Computed values

Calculations on Mg randomly substituted for Ta in cubic Ta in Im-3m (6.0 defects per 100 lattice sites) with DFT-PBEsol yield a shortest distance from Mg to the nearest Mg of 2.82 Å, a shortest distance from Mg to the nearest Ta of 2.85 Å and a shortest distance from Ta to the nearest Ta of 2.72 Å.